formula  experiment  functional  elastic constant C33 [GPa]  elastic constant C44 [GPa]  elastic constant C66 [GPa]
gold (Au)  C44 42 GPa (cubic, single crystal, 296.5 K)  revTPSS  199  45.7  45.7
andradite (Ca3Fe2Si3O12)  C44 85 GPa (andradite, garnet, single crystal, 298 K, 96 mol% andradite)  optB88-vdW  260  75.0  75.0